| Compound | Functional | Remark | Result |
|---|---|---|---|
| R-3m Sr2NBr(0001) on P63/mmc MoSe2(0001) | r2SCAN+rVV10 | - | work of separation 0.173 J/m2; shortest distance across the interface 3.59 Å; interfacial dipole -0.101 eV |
| KLaO₂(101̄4) (R3̄m) deposited on MoO₃(100) (Pnma) | r2SCAN+rVV10 | - | work of separation 0.539 J/m2; shortest distance across the interface 2.91 Å; interfacial dipole -2.50 eV |
| F-43m ZnSe(110) on P63mc InN(11-20) | r2SCAN+rVV10 | - | work of separation 0.840 J/m2; shortest distance across the interface 1.94 Å; interfacial dipole 0.649 eV |
| MgTe(101̄0) (P6₃mc) deposited on Zn₃Mo₂O₉(101) (P2₁/m), coincidence cell 2 | r2SCAN+rVV10 | - | work of separation 0.859 J/m2; shortest distance across the interface 1.94 Å; interfacial dipole 0.0826 eV |
| Pnma YF3(010) on P42/mnm TiO2(110) | r2SCAN+rVV10 | - | work of separation 0.839 J/m2; shortest distance across the interface 1.96 Å; interfacial dipole -0.598 eV |
| PbS(110) (Fm3̄m) deposited on ZnSnAs₂(110) (I4̄2d), coincidence cell 2 | r2SCAN+rVV10 | - | work of separation 0.998 J/m2; shortest distance across the interface 2.43 Å; interfacial dipole -0.732 eV |
| KF(100) (Fm3̄m) deposited on NaLuS₂(101̄4) (R3̄m) | r2SCAN+rVV10 | - | work of separation 0.463 J/m2; shortest distance across the interface 2.10 Å; interfacial dipole -2.50 eV |
| W(100) (Pm3̄n) deposited on ZnO(101̄0) (P6₃mc) | r2SCAN+rVV10 | this method failed a lab check: work of separation | work of separation 2.90 J/m2 |
| Ag(100) (Fm3̄m) deposited on TiC(100) (Fm3̄m) | r2SCAN+rVV10 | - | work of separation 1.61 J/m2; shortest distance across the interface 2.35 Å; contact potential difference Φ(Ag) − Φ(TiC) -0.307 eV |
| 2L-ZrTiSe₄ | r2SCAN+rVV10 | this method failed a lab check: work of separation | work of separation 0.312 J/m2 |
| Ti(101̄1) (P6₃/mmc) deposited on CuI(110) (F4̄3m) | r2SCAN+rVV10 | this method failed a lab check: work of separation | work of separation 1.93 J/m2 |
| LaOBr(001) (P4/nmm) deposited on InSe(0001) (P6₃/mmc) | r2SCAN+rVV10 | - | work of separation 0.182 J/m2; shortest distance across the interface 3.57 Å; interfacial dipole -0.0103 eV |
| PtCoO₂(0001) (R3̄m) deposited on TiAl₃(101) (I4/mmm), coincidence cell 2 | r2SCAN+rVV10 | - | work of separation 6.28 J/m2; shortest distance across the interface 2.33 Å; contact potential difference Φ(PtCoO₂) − Φ(TiAl₃) 0.844 eV |
| CaTiO₃(010) (Pnma) deposited on CuScO₂(112̄0) (P6₃/mmc) | r2SCAN+rVV10 | - | work of separation 1.73 J/m2; shortest distance across the interface 1.92 Å; interfacial dipole 0.880 eV |
| P63/mmc Zr3Al3C5(0001) on Fm-3m K2Te(111) | r2SCAN+rVV10 | this method failed a lab check: work of separation | work of separation 0.340 J/m2 |
| DyH₂(111) (Fm3̄m) deposited on SiGe(110) (F4̄3m) | r2SCAN+rVV10 | this method failed a lab check: work of separation | work of separation 1.94 J/m2 |